First-principles data

rev-vdW-DF2 predicts that the reaction Rh(hfac)(CO)2* → Rh(CO)2* + hfac* on Rh(111) precovered with 5.7 NH per nm² (1.57 nm² cell, hfac: hexafluoroacetylacetonate) (remark: the barrier may be too high, as the path starts above the reactants' lowest state) has a breaking Rh-O bond distance at the TS of 2.56 Å, a ν‡ (magnitude of the imaginary frequency, fixed slab) of 84 cm^-1, a Bader charge on the adsorbate in the transition state (net) of -1.03 e and a zero-point energy correction to the forward activation energy of -0.09 eV.